LiTaO3 [R3c, #161] (LiNbO3-type structure, in shear on (0001) along [-1100], other stresses relaxed) was studied in r²SCAN, where its small-strain shear modulus equals 99 GPa. TaN [Fm-3m] (in shear on (110) along [1-10], other stresses relaxed) was studied in r²SCAN (remark: in r2SCAN the structure is unstable, or nearly so, even before it's strained), where its small-strain shear modulus equals 313 GPa. MgO [Fm-3m] (in shear on (111) along [-1-12], other stresses relaxed) was studied in r²SCAN, where its small-strain shear modulus equals 124 GPa. Ge [Fd-3m, #227] (in shear on (111) along [1-10], other stresses relaxed) was studied in r²SCAN, where its small-strain shear modulus equals 46 GPa. Ta [Im-3m, #229] (in shear on (110) along [1-10], other stresses relaxed) was studied in r²SCAN, where its small-strain shear modulus equals 50 GPa. Within r²SCAN, Nb [Im-3m, #229] (in shear on (112) along [-1-11], other stresses relaxed) is found to have a small-strain shear modulus of 24.2 GPa. Within r²SCAN, Ga2O3 [C2/m, #12] (β-gallia-type structure, axes b < c < a, β = 104°, in shear on (001) along [010], other stresses relaxed) is found to have a small-strain shear modulus of 51 GPa. ZrO2 [P42/nmc] (tetragonal structure, in shear on (011) along [100], other stresses relaxed) was studied in r²SCAN, where its small-strain shear modulus equals 64 GPa.